Compound	Space group	Method	Remark	Formation energy referenced to the P-42m phases of Zn4TeSe2S and Cd4TeSe2S [meV atom⁻¹]
ordered Zn0.75Cd0.25Te0.25Se0.5S0.25	Cm	rSCAN	doubtful: it includes the strain energy of another functional's geometry	13.32